cubic Mg6NPBi2 (Fm-3m, no. 225) by PBEsol → theoretical electronic band gap 0.4 eV
monoclinic Sc5Nb2O12 (C2/m, no. 12), -1% biaxial strain in the (100) plane by HSE06 → theoretical electronic band gap 0.0 eV